With r²SCAN, we obtain for Al on Hf's site next to N on O's site in monoclinic HfO2 in P21/c (charge +3, at a 3-fold site of O, C1 symmetry) a smallest bond length r(N–O) at the defect centre of 1.305 Å, an average distance between the defect Al atom and 3 neighboring O atoms of 1.843 Å and a total spin moment m_spin of 1 μB.